Computed values

According to GGA-PBEsol, TaP (I4₁md) has a shear modulus (Hill average) of 124.2 GPa, a Young's modulus (Hill average) of 313.5 GPa, an elastic constant C11 of 373.5 GPa, an elastic constant C12 of 181.3 GPa, an elastic constant C13 of 145.5 GPa and an elastic constant C33 of 306.1 GPa.
According to GGA-PBE, Nb2WRuO8 (Cmm2) has a lattice constant a of 6.903 Å, a lattice constant b of 6.956 Å, a lattice constant c of 5.756 Å, a density of 7.194 g/cm³, a mean distance to the nearest neighbour of 1.999 Å and a shortest distance from Ru to its first shell of neighbours of 1.988 Å.
At the PET-MAD-S 1.6 (machine-learned potential) level, C15 MgCu₂ shows a lowest optical phonon at the zone centre (negative if imaginary) of 106.0 cm⁻¹.
At the SevenNet-l3i5 (machine-learned potential) level, Re2AlB2 (Cmmm) (remark: without LO-TO splitting) shows a highest zone-center phonon frequency of 587 cm⁻¹.